Compound	Symmetry	Functional	Result
BaPdF4	Fddd	r²SCAN	c-axis electron effective mass 4.7 mₑ; conduction-band effective mass along a 8.5 mₑ; electron effective mass along b 12 mₑ
MnGe3Br8	R-3m	r²SCAN+U+rVV10	electron eff. mass (ab plane) 0.33 mₑ; c-axis electron effective mass 3.1 mₑ
GaV2O6	Cm	r²SCAN+U	electron effective mass along b 1.2 mₑ; effective mass m_n* for electrons 2° away from the c axis 6.2 mₑ
ErPO4	I4_1/amd	r²SCAN	electron eff. mass (ab plane) 1.1 mₑ; c-axis electron effective mass 1.5 mₑ